Within PET-MAD-S 1.6 (machine-learned potential), Rb2Sc2Sb2S in I4/mmm is found to have a lowest zone-center optical phonon frequency (negative if imaginary) of 56.51 cm⁻¹.

Within PET-OMat-S (machine-learned potential), Na2Ba2Te2Se in C2/m is found to have a G_VRH of 12.44 GPa, an E_VRH of 31.35 GPa, a Poisson's ratio ν_H in the Hill approximation of 0.260, a polycrystalline longitudinal sound velocity of 3.096 km/s, a polycrystalline shear wave velocity of 1.764 km/s and a Debye temperature Θ_D from the average sound velocity of 172.4 K.